First-principles data

formula  symmetry  system  theory  calculated bandgap [eV]  expt.
Al3GaTeSeS2  Pm  -  DD-RSH-CAM  2.4  -
Na3BrI2  I4/mmm  (110) surface, 9.4 Å film  HSE06  4.9  -
Fr2WBr6  -  (111) slab, slab thickness of about 12 Å, indexed in the ordered cell, Br atoms nearest the surface replaced with I  HSEsol  0.0  -
Zr3VTe8  R-3m  isolated sheet, 1L  HSE06+D3(BJ)  0.0  -
CeS2 (cerium disulfide)  Fm-3m  -  HSE06  1.7  -
CrAsTe (100)  Pca2_1  6.3 Å thick film  HSE06  0.8  -
La4Co2Sn5  C2/m  -  HSEsol  0.0  -
MgCdS2  Pmc2_1  -  r²SCAN+D3(BJ)-ATM  2.8  -
Ta2V3Cu  R-3m  -  LDA  0.0  -
YHfPt4Ga2  P-6m2  -  HSE06  0.0  -
Cd2HgTe3  Pmn2_1  -  HSE06  0.9  -
BeCdHgTe3  Cm  (010) surface, 6.5 Å film  HSE06  2.2  -
Ta2VC2  R-3m  (11-20) surface, 9.2 Å film  r²SCAN+SOC  0.0  -
CaPdAuAg  I-4m2  (100) surface, 8.3 Å film  HISS  0.0  -
SrMn2F6 (10-11)  P-31m  14.0 Å thick film  HISS  5.5  -
TiTa2Mo3 (110)  P4/mmm  4.5 Å thick film  PBEsol  0.0  -
TiPdCuIn (110)  F-43m  6.7 Å thick film  HSE06  0.0  -
PdZn5  Amm2  -  HSEsol+SOC  0.0  -
ScNiGa2  Cmcm  (001) surface, 6.4 Å film  HSE06  0.0  -
AgIn4 (001)  I4/m  4.9 Å thick film  HISS  0.0  -
Zr4Ta2SiC4  C2/m  -  SCAN  0.0  -
Cs2K2HgSb2 (11-20)  R-3m  12.2 Å thick film  HISS  1.2  -
FeNb2S6  C2/m  isolated sheet, 2 ML  HSE06  0.0  -
Pb5S3Se2  C2/m  (100) surface, 12.2 Å film  HSEsol+SOC  1.2  -
MgRh5Zn4 (110)  P4/mmm  4.2 Å thick film  HISS  0.0  -
MgAg5Ga6 (010)  C2/m  13.2 Å thick film  HSE06  0.0  -
NbVMo3 (001)  Cmcm  6.6 Å thick film  HSE06  0.0  -
NaAlSi (100)  P4/nmm  6.2 Å thick film  LDA  0.0  bulk NaAlSi (P4/nmm): band gap = 0 eV (a metal, no gap)
MgBeZn2Te4 (11-20)  P3m1  4.2 Å thick film  HISS  4.0  -
YRh2Zn4  P4_2/mnm  -  HSE06  0.0  -
BaLa3  R-3m  (10-10) surface, 10.8 Å film  HSE06  0.0  -
cubic Rb3Bi  Fm-3m  -  HSE06  0.5  -